Computed values

Compound & System & Functional & Remark & Result \\
\hline
anatase TiO$_2$ supercell of 16 formula units containing 1 substitutional Zn (Ti site) and 1 interstitial Zn & minimum-energy arrangement among those tried, cell and ions relaxed to zero stress, Pmm2, a ≤ b along the undistorted anatase axes & r²SCAN+rVV10 & this method missed its lab check; functionals give different space groups; the cell is polar, so this may be a frozen ferroelectric's response & ω$_{soft}$ (E ∥ a) 43 cm⁻¹; soft-mode frequency along the b axis 221 cm⁻¹; soft-mode wavenumber along c 326 cm⁻¹; a-axis soft-mode contribution normalized to the a-axis ionic dielectric constant 0.53; proportion of the ionic dielectric response along b arising from the soft phonon 0.31; Δε$_{soft}$/ε$_{ion}$ along c 0.18 \\
perovskite BaTiO3 with 1 Nd for Ba and 1 Al for Ti in 8 formula units & one quasi-random cell, stress-free, space group R3m, pseudocubic axes a ≤ b ≤ c & r²SCAN+rVV10 & this method missed its lab check; the cell is polar, so this may be a frozen ferroelectric's response & ω$_{soft}$ (E ∥ a) 72 cm⁻¹; soft-mode frequency along the b axis 72 cm⁻¹; soft-mode wavenumber along c 72 cm⁻¹; a-axis soft-mode contribution normalized to the a-axis ionic dielectric constant 0.22; proportion of the ionic dielectric response along b arising from the soft phonon 0.22; Δε$_{soft}$/ε$_{ion}$ along c 0.22 \\
perovskite modification of GdScO$_3$ & P21/c phase, (111) film, biaxial strain of -2%, a ≤ b ≤ c in pseudocubic notation & DFT-PBEsol & the same calculation in r2SCAN+rVV10 missed its lab check; r2SCAN+rVV10 missed a lab check of how strain shifts anatase's soft mode & ω$_{soft}$ (E ∥ a) 125 cm⁻¹; soft-mode frequency along the b axis 169 cm⁻¹; soft-mode wavenumber along c 169 cm⁻¹; a-axis soft-mode contribution normalized to the a-axis ionic dielectric constant 0.61; proportion of the ionic dielectric response along b arising from the soft phonon 0.26; Δε$_{soft}$/ε$_{ion}$ along c 0.26 \\
perovskite BaTiO$_3$:Na,Ta (2 Na_Ba + 2 Ta_Ti per 8 f.u.) & stress-free SQS, one configuration, sp. gr. Cm, pseudocubic c ≥ b ≥ a & DFT (LDA) & the same calculation in r2SCAN+rVV10 missed its lab check; the cell is polar, so this may be a frozen ferroelectric's response & ω$_{soft}$ (E ∥ a) 79 cm⁻¹; soft-mode frequency along the b axis 79 cm⁻¹; soft-mode wavenumber along c 83 cm⁻¹; a-axis soft-mode contribution normalized to the a-axis ionic dielectric constant 0.20; proportion of the ionic dielectric response along b arising from the soft phonon 0.20; Δε$_{soft}$/ε$_{ion}$ along c 0.20 \\
perovskite modification of LaLuO$_3$ & (111) film at 0% biaxial strain, space group Pnma, pseudocubic axes a ≤ b ≤ c & DFT-PBEsol & the same calculation in r2SCAN+rVV10 missed its lab check; r2SCAN+rVV10 missed a lab check of how strain shifts anatase's soft mode & ω$_{soft}$ (E ∥ a) 126 cm⁻¹; soft-mode frequency along the b axis 126 cm⁻¹; soft-mode wavenumber along c 85 cm⁻¹; a-axis soft-mode contribution normalized to the a-axis ionic dielectric constant 0.21; proportion of the ionic dielectric response along b arising from the soft phonon 0.21; Δε$_{soft}$/ε$_{ion}$ along c 0.50 \\
coherent, periodic (111) multilayer of perovskite-phase BaTiO$_3$ and BaZrO$_3$ & 2/2 cation-plane stacking, zero stress, P1 symmetry, pseudocubic a ≤ b ≤ c & DFT-PBEsol & the same calculation in r2SCAN+rVV10 missed its lab check; functionals disagree on whether it's polar; the cell is polar, so this may be a frozen ferroelectric's response & ω$_{soft}$ (E ∥ a) 43 cm⁻¹; soft-mode frequency along the b axis 43 cm⁻¹; soft-mode wavenumber along c 43 cm⁻¹; a-axis soft-mode contribution normalized to the a-axis ionic dielectric constant 0.94; proportion of the ionic dielectric response along b arising from the soft phonon 0.36; Δε$_{soft}$/ε$_{ion}$ along c 0.16 \\
anatase-phase TiO$_2$ in which 1 La and 1 P replace Ti atoms in a cell of 8 formula units & most favorable arrangement found, P1 symmetry, no external stress, a ≤ b in the ideal anatase frame & DFT (LDA) & the same calculation in r2SCAN+rVV10 missed its lab check; the anatase cell is probably only metastable; the anatase cell is partly reconstructed & ω$_{soft}$ (E ∥ a) 74 cm⁻¹ \\
Ruddlesden-Popper Sr5Ti4O13 with 4 Ba for Sr in 2 formula units & lowest arrangement found, stress-free, space group Fmm2, the ideal Ruddlesden-Popper cell's axes a ≤ b & DFT (LDA) & the same calculation in r2SCAN+rVV10 missed its lab check; functionals disagree on how polar it is; the cell is polar, so this may be a frozen ferroelectric's response & ω$_{soft}$ (E ∥ a) 48 cm⁻¹; soft-mode frequency along the b axis 48 cm⁻¹; soft-mode wavenumber along c 183 cm⁻¹; a-axis soft-mode contribution normalized to the a-axis ionic dielectric constant 0.40; proportion of the ionic dielectric response along b arising from the soft phonon 0.40; Δε$_{soft}$/ε$_{ion}$ along c 0.13 \\
anatase-phase TiO$_2$ in which 1 Zn and 1 W replace Ti atoms in a cell of 16 formula units & minimum-energy arrangement among those tried, cell and ions relaxed to zero stress, Pmm2, a ≤ b along the undistorted anatase axes & r²SCAN+rVV10 & this method missed its lab check & ω$_{soft}$ (E ∥ a) 120 cm⁻¹; soft-mode frequency along the b axis 244 cm⁻¹; soft-mode wavenumber along c 324 cm⁻¹; a-axis soft-mode contribution normalized to the a-axis ionic dielectric constant 0.26; proportion of the ionic dielectric response along b arising from the soft phonon 0.61; Δε$_{soft}$/ε$_{ion}$ along c 0.16 \\
B1-MgO/B1-ZnO (001) superlattice & 1/1 cation-plane stacking, stress-free, P4/mmm, pseudocubic a ≤ b & r²SCAN+rVV10 & this method missed its lab check & ω$_{soft}$ (E ∥ a) 191 cm⁻¹; soft-mode frequency along the b axis 191 cm⁻¹; soft-mode wavenumber along c 269 cm⁻¹; a-axis soft-mode contribution normalized to the a-axis ionic dielectric constant 0.19; proportion of the ionic dielectric response along b arising from the soft phonon 0.19; Δε$_{soft}$/ε$_{ion}$ along c 0.52 \\
perovskite SrTiO$_3$:Nd,Al (1 Nd_Sr + 1 Al_Ti per 8 f.u.) & single quasirandom supercell with P1 symmetry at zero stress, pseudocubic axes a, b, c from shortest to longest & r²SCAN+rVV10 & this method missed its lab check; the cell is polar, so this may be a frozen ferroelectric's response; omits the quantum motion that keeps real SrTiO3 non-polar & ω$_{soft}$ (E ∥ a) 77 cm⁻¹; soft-mode frequency along the b axis 92 cm⁻¹; soft-mode wavenumber along c 68 cm⁻¹; a-axis soft-mode contribution normalized to the a-axis ionic dielectric constant 0.49; proportion of the ionic dielectric response along b arising from the soft phonon 0.27; Δε$_{soft}$/ε$_{ion}$ along c 0.10 \\
perovskite-type SrTiO$_3$ in which lead replaces 2 of the strontium atoms in 8 formula units & one quasirandom cell at its zero-stress lattice parameters, Pm space group, pseudocubic axes ordered a ≤ b ≤ c & DFT-PBEsol & the same calculation in r2SCAN+rVV10 missed its lab check; the cell is polar, so this may be a frozen ferroelectric's response; its symmetry isn't settled; omits the quantum motion that keeps real SrTiO3 non-polar & ω$_{soft}$ (E ∥ a) 23 cm⁻¹; soft-mode frequency along the b axis 49 cm⁻¹; soft-mode wavenumber along c 49 cm⁻¹; a-axis soft-mode contribution normalized to the a-axis ionic dielectric constant 0.80; proportion of the ionic dielectric response along b arising from the soft phonon 0.28; Δε$_{soft}$/ε$_{ion}$ along c 0.10 \\
rutile TiO$_2$–SnO$_2$ with (100) superlattice ordering & alternating 7 and 1 cation layers, zero stress, space group P2, axes of the ideal rutile cell & DFT-PBEsol & the same calculation in r2SCAN+rVV10 missed its lab check; the rutile cell can't hold a distortion that may lower it; functionals disagree on whether it's polar; the cell is polar, so this may be a frozen ferroelectric's response; undoped rutile TiO2 comes out much too soft & ω$_{soft}$ (E ∥ a) 168 cm⁻¹; soft-mode frequency along the b axis 136 cm⁻¹; soft-mode wavenumber along c 77 cm⁻¹; a-axis soft-mode contribution normalized to the a-axis ionic dielectric constant 0.15; proportion of the ionic dielectric response along b arising from the soft phonon 0.90; Δε$_{soft}$/ε$_{ion}$ along c 0.60 \\
(Zr, Li)-codoped rock-salt MgO (1 Zr and 2 Li replacing Mg, 16 formula units) & stress-free monoclinic Cm phase, most stable ordering found, pseudocubic frame with a ≤ b ≤ c & DFT (LDA) & the same calculation in r2SCAN+rVV10 missed its lab check & ω$_{soft}$ (E ∥ a) 398 cm⁻¹; soft-mode frequency along the b axis 321 cm⁻¹; soft-mode wavenumber along c 325 cm⁻¹; a-axis soft-mode contribution normalized to the a-axis ionic dielectric constant 0.10; proportion of the ionic dielectric response along b arising from the soft phonon 0.14; Δε$_{soft}$/ε$_{ion}$ along c 0.17 \\
rock-salt MgO with 2 Sc for Mg and 1 Mg vacancy in 16 formula units & lowest arrangement found, stress-free, space group Fmm2, pseudocubic axes a ≤ b ≤ c & DFT (LDA) & the same calculation in r2SCAN+rVV10 missed its lab check & ω$_{soft}$ (E ∥ a) 407 cm⁻¹; soft-mode frequency along the b axis 407 cm⁻¹; soft-mode wavenumber along c 307 cm⁻¹; a-axis soft-mode contribution normalized to the a-axis ionic dielectric constant 0.14; proportion of the ionic dielectric response along b arising from the soft phonon 0.14; Δε$_{soft}$/ε$_{ion}$ along c 0.12 \\
perovskite SrTiO$_3$:Nd,Al (3 Nd_Sr + 3 Al_Ti per 8 f.u.) & single quasirandom supercell with P1 symmetry at zero stress, pseudocubic axes a, b, c from shortest to longest & DFT-PBEsol & the same calculation in r2SCAN+rVV10 missed its lab check; the cell is polar, so this may be a frozen ferroelectric's response; omits the quantum motion that keeps real SrTiO3 non-polar & ω$_{soft}$ (E ∥ a) 81 cm⁻¹; soft-mode frequency along the b axis 52 cm⁻¹; soft-mode wavenumber along c 162 cm⁻¹; a-axis soft-mode contribution normalized to the a-axis ionic dielectric constant 0.15; proportion of the ionic dielectric response along b arising from the soft phonon 0.16; Δε$_{soft}$/ε$_{ion}$ along c 0.11 \\
(Ti, Li)-codoped rock-salt MgO (1 Ti and 2 Li replacing Mg, 16 formula units) & most favorable arrangement found, cell and ions relaxed, space group I4/mmm, referred to pseudo-cubic axes a ≤ b ≤ c & r²SCAN+rVV10 & this method missed its lab check & ω$_{soft}$ (E ∥ a) 263 cm⁻¹; soft-mode frequency along the b axis 276 cm⁻¹; soft-mode wavenumber along c 276 cm⁻¹; a-axis soft-mode contribution normalized to the a-axis ionic dielectric constant 0.13; proportion of the ionic dielectric response along b arising from the soft phonon 0.12; Δε$_{soft}$/ε$_{ion}$ along c 0.12 \\
rutile-type TiO$_2$ with 2 substitutional In on the Ti sublattice and 1 vacancy on the O sublattice per 16-formula-unit cell & most stable of the configurations tested, unstressed P1 structure, axes as in ideal rutile with a ≤ b & r²SCAN+rVV10 & this method missed its lab check; the rutile cell can't hold a distortion that may lower it; undoped rutile TiO2 comes out much too soft & ω$_{soft}$ (E ∥ a) 225 cm⁻¹; soft-mode frequency along the b axis 132 cm⁻¹; soft-mode wavenumber along c 67 cm⁻¹; a-axis soft-mode contribution normalized to the a-axis ionic dielectric constant 0.19; proportion of the ionic dielectric response along b arising from the soft phonon 0.12; Δε$_{soft}$/ε$_{ion}$ along c 0.50 \\
Ta/Li co-substituted rutile TiO$_2$ (3 Ta and 1 Li per 16 f.u., each replacing one Ti) & lowest-energy arrangement identified, zero stress, space group Cm (No. 8), axes of the ideal rutile cell with a ≤ b & DFT (LDA) & the same calculation in r2SCAN+rVV10 missed its lab check; the rutile cell can't hold a distortion that may lower it; functionals disagree on how polar it is; the cell is polar, so this may be a frozen ferroelectric's response; undoped rutile TiO2 comes out much too soft & ω$_{soft}$ (E ∥ a) 55 cm⁻¹; soft-mode frequency along the b axis 55 cm⁻¹; soft-mode wavenumber along c 40 cm⁻¹; a-axis soft-mode contribution normalized to the a-axis ionic dielectric constant 0.17; proportion of the ionic dielectric response along b arising from the soft phonon 0.17; Δε$_{soft}$/ε$_{ion}$ along c 0.79 \\
rutile-type TiO$_2$ with 2 substitutional La on the Ti sublattice and 1 vacancy on the O sublattice per 16-formula-unit cell & most stable of the configurations tested, unstressed P1 structure, axes as in ideal rutile with a ≤ b & DFT-PBEsol & the same calculation in r2SCAN+rVV10 missed its lab check; the rutile cell is partly reconstructed; the rutile cell can't hold a distortion that may lower it; the cell is polar, so this may be a frozen ferroelectric's response; undoped rutile TiO2 comes out much too soft & ω$_{soft}$ (E ∥ a) 28 cm⁻¹; soft-mode frequency along the b axis 28 cm⁻¹; soft-mode wavenumber along c 28 cm⁻¹; a-axis soft-mode contribution normalized to the a-axis ionic dielectric constant 0.23; proportion of the ionic dielectric response along b arising from the soft phonon 0.33; Δε$_{soft}$/ε$_{ion}$ along c 0.64 \\
perovskite BaTiO$_3$:La,N (1 La_Ba + 1 N_O per 8 f.u.) & stress-free monoclinic Cm phase, most stable ordering found, pseudocubic frame with a ≤ b ≤ c & r²SCAN+rVV10 & this method missed its lab check; the cell is polar, so this may be a frozen ferroelectric's response & ω$_{soft}$ (E ∥ a) 78 cm⁻¹; soft-mode frequency along the b axis 78 cm⁻¹; soft-mode wavenumber along c 80 cm⁻¹; a-axis soft-mode contribution normalized to the a-axis ionic dielectric constant 0.16; proportion of the ionic dielectric response along b arising from the soft phonon 0.16; Δε$_{soft}$/ε$_{ion}$ along c 0.11 \\
rock-salt MgO with 1 Al for Mg and 1 Li for Mg in 16 formula units & lowest arrangement found, stress-free, space group I4/mmm, pseudocubic axes a ≤ b ≤ c & DFT-PBEsol & the same calculation in r2SCAN+rVV10 missed its lab check & ω$_{soft}$ (E ∥ a) 364 cm⁻¹; soft-mode frequency along the b axis 364 cm⁻¹; soft-mode wavenumber along c 214 cm⁻¹; a-axis soft-mode contribution normalized to the a-axis ionic dielectric constant 0.26; proportion of the ionic dielectric response along b arising from the soft phonon 0.26; Δε$_{soft}$/ε$_{ion}$ along c 0.18 \\
perovskite BaTiO$_3$ with 1 Mg_Ti and 1 W_Ti substitutions in 8 formula units & stress-free monoclinic Cm phase, most stable ordering found, pseudocubic frame with a ≤ b ≤ c & DFT-PBEsol & the same calculation in r2SCAN+rVV10 missed its lab check; the cell is polar, so this may be a frozen ferroelectric's response & ω$_{soft}$ (E ∥ a) 85 cm⁻¹; soft-mode frequency along the b axis 85 cm⁻¹; soft-mode wavenumber along c 132 cm⁻¹; a-axis soft-mode contribution normalized to the a-axis ionic dielectric constant 0.22; proportion of the ionic dielectric response along b arising from the soft phonon 0.22; Δε$_{soft}$/ε$_{ion}$ along c 0.14 \\
perovskite BaTiO$_3$:Sc,F (1 Sc_Ti + 1 F_O per 8 f.u.) & stress-free monoclinic Cm phase, most stable ordering found, pseudocubic frame with a ≤ b ≤ c & r²SCAN+rVV10 & this method missed its lab check; the cell is polar, so this may be a frozen ferroelectric's response & ω$_{soft}$ (E ∥ a) 211 cm⁻¹; soft-mode frequency along the b axis 211 cm⁻¹; soft-mode wavenumber along c 163 cm⁻¹; a-axis soft-mode contribution normalized to the a-axis ionic dielectric constant 0.31; proportion of the ionic dielectric response along b arising from the soft phonon 0.31; Δε$_{soft}$/ε$_{ion}$ along c 0.34 \\
lead- and fluorine-doped TiO$_2$ anatase (1 Pb in place of titanium and 2 F in place of oxygen in 16 formula units) & lowest-energy config. found, stress = 0, SG P$\bar{4}$m2, ideal anatase axes, a ≤ b & r²SCAN+rVV10 & this method missed its lab check & ω$_{soft}$ (E ∥ a) 240 cm⁻¹; soft-mode frequency along the b axis 240 cm⁻¹; soft-mode wavenumber along c 308 cm⁻¹; a-axis soft-mode contribution normalized to the a-axis ionic dielectric constant 0.22; proportion of the ionic dielectric response along b arising from the soft phonon 0.22; Δε$_{soft}$/ε$_{ion}$ along c 0.43 \\
In/W co-substituted rutile TiO$_2$ (2 In and 1 W per 16 f.u., each replacing one Ti) & most stable of the configurations tested, unstressed P1 structure, axes as in ideal rutile with a ≤ b & DFT-PBEsol & the same calculation in r2SCAN+rVV10 missed its lab check; the rutile cell can't hold a distortion that may lower it; the cell is polar, so this may be a frozen ferroelectric's response; undoped rutile TiO2 comes out much too soft & ω$_{soft}$ (E ∥ a) 76 cm⁻¹; soft-mode frequency along the b axis 76 cm⁻¹; soft-mode wavenumber along c 61 cm⁻¹; a-axis soft-mode contribution normalized to the a-axis ionic dielectric constant 0.18; proportion of the ionic dielectric response along b arising from the soft phonon 0.15; Δε$_{soft}$/ε$_{ion}$ along c 0.18 \\
rutile TiO$_2$ codoped with 1 Bi_Ti and 1 F_O per 16 f.u. & energetically lowest arrangement found, zero-stress geometry, Fmm2, a$_{rutile}$ ≤ b$_{rutile}$ (ideal rutile cell) & DFT (LDA) & the same calculation in r2SCAN+rVV10 missed its lab check; the rutile cell can't hold a distortion that may lower it; functionals disagree on whether it's polar; the cell is polar, so this may be a frozen ferroelectric's response; undoped rutile TiO2 comes out much too soft & ω$_{soft}$ (E ∥ a) 65 cm⁻¹; soft-mode frequency along the b axis 65 cm⁻¹; soft-mode wavenumber along c 32 cm⁻¹; a-axis soft-mode contribution normalized to the a-axis ionic dielectric constant 0.58; proportion of the ionic dielectric response along b arising from the soft phonon 0.58; Δε$_{soft}$/ε$_{ion}$ along c 0.84 \\
perovskite BaTiO3 with 1 Y for Ba and 1 Al for Ti in 8 formula units & one quasi-random cell, stress-free, space group Cm, pseudocubic axes a ≤ b ≤ c & r²SCAN+rVV10 & this method missed its lab check; the cell is polar, so this may be a frozen ferroelectric's response & ω$_{soft}$ (E ∥ a) 74 cm⁻¹; soft-mode frequency along the b axis 74 cm⁻¹; soft-mode wavenumber along c 74 cm⁻¹; a-axis soft-mode contribution normalized to the a-axis ionic dielectric constant 0.18; proportion of the ionic dielectric response along b arising from the soft phonon 0.18; Δε$_{soft}$/ε$_{ion}$ along c 0.24 \\
perovskite SrZrO$_3$ with 1 La_Sr and 1 Na_Sr substitutions in 8 formula units & Pm-symmetry configuration, lowest in energy of those found, stress σ = 0, pseudocubic directions with c ≥ b ≥ a & DFT-PBEsol & the same calculation in r2SCAN+rVV10 missed its lab check; the cell is polar, so this may be a frozen ferroelectric's response & ω$_{soft}$ (E ∥ a) 136 cm⁻¹; soft-mode frequency along the b axis 210 cm⁻¹; soft-mode wavenumber along c 81 cm⁻¹; a-axis soft-mode contribution normalized to the a-axis ionic dielectric constant 0.11; proportion of the ionic dielectric response along b arising from the soft phonon 0.15; Δε$_{soft}$/ε$_{ion}$ along c 0.13 \\
(La, Sc) co-doped Ruddlesden-Popper Sr$_4$Ti$_3$O$_{10}$ (2 La on Sr sites and 2 Sc on Ti sites per 2 formula units) & lowest-energy arrangement found, stress-free, space group P1, axes of the ideal Ruddlesden-Popper cell with a ≤ b & r²SCAN+rVV10 & this method missed its lab check; the Ruddlesden-Popper cell can't hold tilts that may lower it; the cell is polar, so this may be a frozen ferroelectric's response & ω$_{soft}$ (E ∥ a) 107 cm⁻¹; soft-mode frequency along the b axis 126 cm⁻¹; soft-mode wavenumber along c 196 cm⁻¹; a-axis soft-mode contribution normalized to the a-axis ionic dielectric constant 0.22; proportion of the ionic dielectric response along b arising from the soft phonon 0.27; Δε$_{soft}$/ε$_{ion}$ along c 0.15 \\
(100) TiO$_2$/SnO$_2$ SL (anatase) & 2 and 2 cation planes in turn, stress-free, space group Pmna, the ideal anatase cell's axes & DFT-PBEsol & the same calculation in r2SCAN+rVV10 missed its lab check & ω$_{soft}$ (E ∥ a) 245 cm⁻¹; soft-mode frequency along the b axis 80 cm⁻¹; soft-mode wavenumber along c 281 cm⁻¹; a-axis soft-mode contribution normalized to the a-axis ionic dielectric constant 0.45; proportion of the ionic dielectric response along b arising from the soft phonon 0.36; Δε$_{soft}$/ε$_{ion}$ along c 0.50 \\
perovskite BaZrO$_3$ with 2 substitutional La_Ba and 1 V_Ba in 8 formula units & Pm-symmetry configuration, lowest in energy of those found, stress σ = 0, pseudocubic directions with c ≥ b ≥ a & r²SCAN+rVV10 & this method missed its lab check; the cell is polar, so this may be a frozen ferroelectric's response & ω$_{soft}$ (E ∥ a) 124 cm⁻¹; soft-mode frequency along the b axis 42 cm⁻¹; soft-mode wavenumber along c 224 cm⁻¹; a-axis soft-mode contribution normalized to the a-axis ionic dielectric constant 0.14; proportion of the ionic dielectric response along b arising from the soft phonon 0.38; Δε$_{soft}$/ε$_{ion}$ along c 0.12 \\